First-principles data

When AgMgAs in P4/nmm is calculated with PET-MAD-S 1.6 (machine-learned potential) (remark: without LO-TO splitting), the highest zone-center phonon frequency is 231 cm⁻¹.

We ran HISS on Ta2Nb2Pt in Cm (+3.6% uniaxial strain along [010]) and found that its density of states within about 0.2 eV of the Fermi level is 0.571 states/eV per atom, its energy relative to the unstrained cell is 11.42 meV/atom and its uniaxial stress, positive in tension is 6.027 GPa.